First-principles data

1. Co4Zr3Ge4 in Immm, No. 71: HSE06 cell volume per atom 15 Å³/atom
2. antiperovskite La3InO in Pm-3m: WC cell volume per atom 25 Å³/atom